Calculated properties

When Cu_1 on monolayer MoTe2 is calculated with r²SCAN+rVV10, the distance to the closest Te atom at the transition state for the easiest surface hop is 2.51 Å, the adatom z coordinate at the saddle point of the easiest hop, with the clean surface's topmost atom at z = 0 is 1.73 Å, the q_Bader at the saddle point of the easiest hop is 0.12 e and the magnitude of the adatom's Hirshfeld magnetic moment (spin only) at the easiest hop's transition state is 0.30 Bohr magnetons.